Calculated properties

## Zn$_2$CdTe$_3$ (Cc), Hg at the Cd position, on 1 of 6 sublattice sites
HSE06 results
remark: doubtful: it includes the strain energy of another functional's geometry
ΔE$_{sub}$: 0.62 eV

## SnMo$_2$WS$_8$ (P$\bar{6}$m2), Br at the S position (site 1 of 4), on 1 of 24 sublattice sites
rVV10 results
ΔE$_{sub}$: 1.57 eV

## MgHOF (Pnma), P at the O position, on 1 of 8 sublattice sites
r2SCAN results
ΔE$_{sub}$: 7.31 eV

## Si2C (I-4m2), As substituting for Si (next to 4 C), 1 in 20
TM results
remark: doubtful: it includes the strain energy of another functional's geometry
ΔE$_{sub}$: 2.88 eV